DFT results

- Ta2Ti3C4 (C2/m): r²SCAN B_0 235 GPa
- europium(III) tungstate (C2/c): r²SCAN B_0 71 GPa